Q: What does r2SCAN+rVV10 on rev-vdW-DF2 geometries give for an ordered monolayer of the phosphonic acid C8H19O3P (R-PO(OH)2 → RPO3H* + H*, R = octyl, H* on a surface anion) on bare α-Al2O3(0001) (2.56 molecules per nm², 1 per cell) (remark: not checked against measurements; protons moved, so the layer isn't quite the equation's product; includes a rearrangement of the surface)?
A: The ΔE_rxn per molecule (vs uncoated surface + gas, negative if favourable) is -5.12 eV.